* Hg2Zn3Se4Te in R3m, P = 6 GPa: DFT-r2SCAN volume change -8.602 %
* CuAu-ordered GaAlN2 in P-4m2, at 10 GPa: DFT-r2SCAN volume change -4.381 %
* Sn2GeSTe2 in P3m1, P = 4 GPa: DFT-r2SCAN volume change -9.459 %
* Be2CdZn2S5 in R3m, P = 8 GPa: DFT-r2SCAN volume change -8.325 %
* HfZrTi2As2 in I4mm, P = 2.5 GPa: DFT-r2SCAN volume change -1.631 %
* SnGeSi4 in P3m1, at 8 GPa: DFT-r2SCAN volume change -8.056 %
* C2HgN2 in I-42d, P = 1 GPa: r2SCAN+D3(BJ) volume change -6.955 %
* Si3C in P3m1, P = 6 GPa: DFT-r2SCAN volume change -4.613 %
* CaSc2ZrO6 in R3, P = 2.5 GPa: DFT-r2SCAN volume change -1.512 %
* ZrPd2Au in I4/mmm, P = 20 GPa: DFT-r2SCAN volume change -8.582 %
* elemental nitrogen (N) in Immm, P = 4.5 GPa: r2SCAN+D3(BJ) volume change -28.67 %
* SnGeO4 in I-4m2, P = 20 GPa: DFT-r2SCAN volume change -8.896 %
* AgCd2AlTe4 in I-42m, at 6 GPa: DFT-r2SCAN volume change -10.19 %
* GaAl3N4 in R3m, P = 12 GPa: DFT-r2SCAN volume change -5.062 %
* MgHg2Zn3S6 in P3m1, at 0.5 GPa: DFT-HSE06 volume change -0.754 %
* Cd4Zn3S6Se in R3m, P = 3 GPa: DFT-HSE06 volume change -4.309 %
* GaAlNP in R3m, P = 6 GPa: DFT-r2SCAN volume change -4.680 %
* Al3AsSb2 in P3m1, P = 2 GPa: DFT-r2SCAN volume change -3.038 %
* V4Mo in R-3m, P = 4 GPa: DFT-r2SCAN volume change -1.861 %
* VMo2CrO6 in R3, P = 2 GPa: DFT-r2SCAN volume change -0.735 %
* InGaN2 in P3m1, at 3 GPa: DFT-r2SCAN volume change -1.797 %
* AlB4N5 in I-4m2, P = 7.5 GPa: DFT-r2SCAN volume change -2.107 %
* WMo3SSe7 in P3m1, P = 6 GPa: r2SCAN+D3(BJ) volume change -8.707 %
* CuPt-ordered GaAlAs2 in R3m, P = 0.5 GPa: DFT-r2SCAN volume change -0.645 %
* InBNP in R3m, P = 5 GPa: DFT-r2SCAN volume change -3.354 %
* Al6As5Sb in P-4m2, at 1 GPa: DFT-r2SCAN volume change -1.336 %
* MgScNO in P4/mmm, P = 12 GPa: DFT-r2SCAN volume change -5.493 %
* In2Al3PAs4 in I-4m2, P = 6 GPa: DFT-r2SCAN volume change -6.985 %
* silver thioaluminate (AgAlS2) in P-4m2, P = 1.5 GPa: DFT-r2SCAN volume change -1.994 %
* Nb5Mo3 in P4/mmm, at 4.5 GPa: DFT-r2SCAN volume change -2.035 %
* Hf2TiSiO8 in I-4m2, P = 9 GPa: DFT-r2SCAN volume change -3.658 %
* InAl2BN4 in P-42m, at 2.5 GPa: DFT-r2SCAN volume change -1.123 %